DFT results

At the r²SCAN+rVV10 level, AlMe2Cl adsorbed on Pt(111), with a quarter layer of O in fcc hollows (2×2) (0.94 intact molecules per nm²) (remark: not checked against measurements; counts from the monomer, though the vapour can be largely dimers; at best metastable, as a reacted form is lower in r2SCAN+rVV10) shows an electronic adsorption energy ΔE_ads, exothermic negative of -1.94 eV.
According to r2SCAN, the antipolar Pbca phase of ZrO2 with Co substituted on 6.25% of the cation sites and 3.12% of the O sites vacant for charge compensation (cell and ions relaxed to zero stress, single Zr30Co2O62 SQS cell) (remark: not checked against measurements) has a calculated E_gap (counting any defect levels) of 2.06 eV.
According to transition-state theory on PBE0-D3(BJ), the gas-phase reaction TiCp(OMe)3 → TiCpH(OMe)2 + HCHO (remark: not checked against measurements) has a base-10 logarithm of the high-pressure limiting rate constant (in s⁻¹) at 200 °C of -12.3, a base-10 logarithm of the high-pressure limiting rate constant (in s⁻¹) at 300 °C of -7.9 and a base-10 logarithm of the high-pressure limiting rate constant (in s⁻¹) at 400 °C of -4.8.
At the r²SCAN+rVV10 with PBEsol's Born charges and ε∞ level, TiO2:In,H (rutile, 2 In_Ti + 2 H_i in 8 f.u.) (lowest arrangement found, stress-free, space group Ima2, the ideal rutile cell's axes a ≤ b, single domain at 0 K and fixed strain) (remark: this method missed its lab check; undoped rutile TiO2 comes out much too soft) shows a smallest principal value of the zero-frequency dielectric tensor of 22.8, a second-largest principal static dielectric constant of 42.1 and a largest eigenvalue of the static dielectric tensor of 60.3.
According to RPBE-D3(0) on r²SCAN+rVV10 geometries, one Cl2 molecule on free-standing monolayer h-BN with a ten-atom hole (two fused rings) whose 8 rim atoms each carry one H (the relaxed defect's two sides differ, and one is called the upper) (remark: r2SCAN+rVV10 missed its lab check on the few such cases measured; the molecule can also react with the sheet) has an adsorption energy (in its physisorption well on the upper side, negative if bound) of -0.274 eV and an energy at the in-pore minimum relative to the free gas of -0.175 eV.
At the transition-state theory on optB88-vdW//r²SCAN+rVV10 level, H2 adsorbed on a full inhibitor layer of (dimethylamino)trimethylsilane (bound by SiMe3(NMe2) + H* → SiC3H9* + C2H7N; 2.5 per nm²) on amorphous HfO2 with 6.7 OH per nm² (1.19 nm² cell) (remark: r2SCAN+rVV10 missed its lab check on layers' densities and losses; one patch of a glass that a learned potential made) shows an activation energy for molecular desorption from the Arrhenius equation at 250 °C of 0.07 eV, a log10 of the molecular desorption rate constant in s⁻¹ at 150 °C of 12.5, a log10 of the molecular desorption rate constant in s⁻¹ at 250 °C of 12.6, a log10 of the molecular desorption rate constant in s⁻¹ at 350 °C of 12.7 and a log10 of the molecular desorption rate constant in s⁻¹ at 450 °C of 12.8.
According to r²SCAN ΔSCF, an In atom (with a share of the trapped electrons; neighbours O at 2.15 and 2.55 Å; H at 2.34 Å; nearest metal Zn at 2.95 Å; 2.34 Å from the defect) at an O vacancy holding one H (charge -1; as H on metal; the missing O was bonded to 1 In, 1 Ga and 1 Zn; nearest metals In at 2.2 Å, In at 2.6 Å, Ga at 3.3 Å, Zn at 3.6 Å and Ga at 3.8 Å) in amorphous In-Ga-Zn oxide (In:Ga:Zn = 2:1:1) (remark: not checked against measurements; a learned potential made the glass; it may ionize in a larger cell; metals trap two of the electrons, and in HSE06 such forms are almost never as stable as charge +1; includes a lasting rearrangement of the glass; without the cell's charged background, about 0.2 eV higher per unit of positive charge) has an In 3d core-level binding energy shift relative to the In average in the defect-free film of -0.57 eV.
At the transition-state theory on optB88-vdW//r²SCAN+rVV10 level, the reaction O-[C3H9Si]* + Ru(EtCp)2 → O-Ru(EtCp)* + [C3H9Si]EtCp (Ru(EtCp)2 = bis(ethylcyclopentadienyl)ruthenium) at a full inhibitor layer of (dimethylamino)trimethylsilane (bound by SiMe3(NMe2) + H* → SiC3H9* + C2H7N; 2.7 per nm²) on W native oxide, modeled as a-WO3 with 4.1 OH/nm² (surface cell area 1.46 nm², p = 10 Pa) (remark: not checked against measurements; from a constrained structure, not a true saddle; one patch of a glass that a learned potential made; the final products' energy is unknown; with estimated vibrations) shows a log₁₀ of the net reaction rate per surface site (s⁻¹) at 150 °C, side reactions ignored of -50.7, a log₁₀ of the net reaction rate per surface site (s⁻¹) at 250 °C, side reactions ignored of -41.2 and a log₁₀ of the net reaction rate per surface site (s⁻¹) at 350 °C, side reactions ignored of -34.8.
According to r²SCAN-D4//ωB97X-D3(BJ), the gas-phase abstraction Ir(acac)(CO)2 + H → Ir(CH3C(O)CHC(CH2)O)(CO)2 + H2 (acac: acetylacetonate) (remark: the same calculation in ωB97M-V missed its lab check on transition metals' reaction enthalpies) has a heat of reaction ΔH at 298 K of -58.2 kJ mol⁻¹.
At the r²SCAN + a Boltzmann size-effect model level, beta-lithium aluminide (single-crystalline, (110) top surface, I ∥ [1-10], specularity parameter p = 0 at all surfaces) (remark: not checked against measurements; its bulk resistivity comes from a calculation that missed its lab check) shows a square-wire resistivity at 295 K and 5 nm linewidth of 120 μΩ·cm, a square-wire resistivity at 295 K and 10 nm linewidth of 80.9 μΩ·cm and a square-wire resistivity at 295 K and 20 nm linewidth of 60.0 μΩ·cm.
According to r²SCAN + T-matrix and Boltzmann transport, C substituting for Al (CAl) in aluminium nitride (+1 charge state, excluding phonon scattering by free carriers, isotropic average) (remark: this method missed its lab check on dopants that give free carriers; the defect's scattering is probably a little low) has a defect concentration at which κ_latt(300 K) is 10% below its defect-free value of 2.2e+19 cm^-3 and a defect concentration at which κ_latt(300 K) is 50% below its defect-free value of 3.7e+20 cm^-3.
At the optB86b-vdW on r²SCAN geometries level, Zn substituting for Hf (ZnHf) in hafnium(III) nitride (space group Fm-3m, cubic) (remark: not checked against measurements) shows a heat of solution of zinc (references: bulk Zn and bulk Hf) of 3.44 eV.
According to a collision-limit estimate on ωB97M(2)//PBE0-D3(BJ), the gas-phase reaction AlH3(OH2) → AlH3 + H2O (remark: not checked against measurements) has a maximum possible log10 k∞ at 200 °C, k∞ in s⁻¹ of 7.7, a maximum possible log10 k∞ at 300 °C, k∞ in s⁻¹ of 9.1 and a maximum possible log10 k∞ at 400 °C, k∞ in s⁻¹ of 10.1.
According to transition-state theory on RPBE-D3(0) on r²SCAN+rVV10 geometries, an isolated Ar atom on free-standing pristine single-layer 1H-WS2 (remark: not checked against measurements; rough, by a factor of ten or more; no tunnelling) has a log10 of the permeation rate per pore in s⁻¹ from the gas at 1 bar and 25 °C of -242.9 and a log10 of the permeation rate per pore in s⁻¹ from the gas at 1 bar and 400 °C of -104.6.
According to LAK on r²SCAN geometries, an O atom (bonded to 1 Ga and 2 Zn; 3.62 Å from the defect) at an O vacancy (charge +2; the missing O was bonded to 1 In and 2 Ga; nearest metals In at 2.5 Å, Ga at 2.6 Å, Ga at 2.8 Å, Zn at 3.3 Å and Zn at 3.3 Å) in low-density non-crystalline InGaZnO4 (mass density 4.75 g/cm³) (remark: such values missed their lab check; a learned potential made the glass) has an oxygen-17 quadrupolar coupling C_Q of 4.96 MHz.
According to ωB97X-D3(BJ), the product complex of the gas-phase silylation Ti(N(CH3)2)2Cl2 + SiH4 → Ti(N(CH3)2)(SiH3)Cl2 + HN(CH3)2 (singlet state) has a length of the Ti–N bond that is cleaved in the reaction of 2.32 Å, a MBO of the Ti–N bond that breaks in the reaction of 0.35, a length of the H–Si bond that is cleaved in the reaction of 3.03 Å, a MBO of the H–Si bond that breaks in the reaction of 0.00, a titanium–silicon distance for the bond that the reaction forms of 2.52 Å and a Mayer bond order of the Ti–Si bond formed in the reaction of 0.92.
According to LC-ωPBE-D3(BJ)/SMD//B3LYP-D4, NH3-assisted hydrolysis of the Si–H bond of the silicon cluster model Si(SiH3)3-H in aqueous solution (3 extra explicit H2O, [etchant] = 1 M, associative pathway) (remark: this method missed its lab check) has an overall free-energy barrier ΔG‡ (25 °C, largest climb from the reactants or any earlier minimum) of 105.1 kJ mol⁻¹ and a log10 k (Eyring, per bond, k in s⁻¹, 25 °C, 1 M etchant) of -5.6.
At the B3LYP-D4/C-PCM level, the fifth transition state in the aqueous cleavage of the Si-N bond of Si(NH2)2-NH in the ring Si(NH2)2NH(SiH2NH) (a cluster model of silicon nitride) by water (helped by H3PO4) (3 further explicit waters, etchant at 1 mol/L, associative path; at this point: Si-O breaks) shows a Si-N bond distance (bond to the leaving group) of 2.024 Å and an unsigned wavenumber of the imaginary mode of 116 cm^-1.
According to ωB97X-D3(BJ), gaseous Sb(NMe2)2⁺ (singlet, cation of: bis(dimethylamido)antimony) has a Hirshfeld charge on Sb of 0.70 e and a net Hirshfeld charge of each dimethylamido group of 0.15 e.
According to optB88-vdW//rev-vdW-DF2, the (101) surface of RhSi (space group Pnma) (outer planes as cut: Rh2/Rh2/Si/Si at depths of 0.0/1.7/1.9/2.4 Å, axes: 5.6 × 3.1 × 6.4 Å) (remark: not checked against measurements) has a work function of 4.65 eV.
According to transition-state theory on optB88-vdW//r²SCAN+rVV10 (no better than guessing on published processes), the initial uptake of dichlorobis(cyclopentadienyl)hafnium with no inhibitor on clean Cu(111) versus NH2-terminated AlN(0001) with one quarter of the top Al atoms carrying NH3 instead (precursor pressure at the surface 10 Pa) (remark: r2SCAN+rVV10 missed its lab check on sticking probabilities; first steps on ideal surfaces, not a film's selectivity; the limits are for a further step that takes 1 s or no time; this approach missed its lab check on selectivity; uptake on AlN may be too high; uptake on Cu(111) may be too high) has a lower limit of the common logarithm of the Cu(111)-to-AlN uptake-rate ratio at 150 °C of 8.2, a lower limit of the common logarithm of the Cu(111)-to-AlN uptake-rate ratio at 250 °C of 4.0, a lower limit of the common logarithm of the Cu(111)-to-AlN uptake-rate ratio at 350 °C of 3.0, an upper bound of log_10(r_Cu(111)/r_AlN), r = uptake rate, at 150 °C of 15.4, an upper bound of log_10(r_Cu(111)/r_AlN), r = uptake rate, at 250 °C of 12.1 and an upper bound of log_10(r_Cu(111)/r_AlN), r = uptake rate, at 350 °C of 9.9.
At the ωB97M-V//r²SCAN+rVV10 level, the etch reaction CoCl2(s) + 2 C2H6(g) → Co(C2H5)2(g) + 2 HCl(g) of bulk crystalline CoCl2 (space group R-3m) (remark: only r2SCAN+rVV10 has a lab check's verdict; another spin state is close in energy) shows a net reaction energy per atom removed of 6.68 eV.
According to LDA, perovskite SrHfO3 with 1 Sc and 1 Nb both substituting for Hf per 8 formula units (zero-stress geometry in P-1, lowest-energy atomic arrangement found, axes chosen so that a_pc ≤ b_pc ≤ c_pc) (remark: the same calculation in r2SCAN+rVV10 missed its lab check) has a soft phonon frequency for polarization along a of 147 cm^-1, a b-axis soft-mode frequency of 144 cm^-1, a soft-mode frequency (E ∥ c) of 144 cm^-1, a soft-mode share of the a-axis lattice permittivity of 0.15, a soft-mode fraction of the ionic dielectric constant along b of 0.13 and a soft-mode fraction of the ionic dielectric constant along c of 0.08.
At the ωB97M-V/SMD//B3LYP-D4 with no outer waters level, [RuO2(OH)(H2O)2]⁺ in aqueous solution (trigonal bipyramid, spin singlet) (remark: a closed shell was kept, though an open one is lower) shows an IAO-derived charge on the ruthenium atom of 1.84 e, a mean q_IAO per H₂O ligand of 0.26 e, a hydroxide ligand IAO charge of -0.34 e, an avg. O(oxo) IAO charge of -0.51 e and a most positive H atomic charge (IAO) of 0.462 e.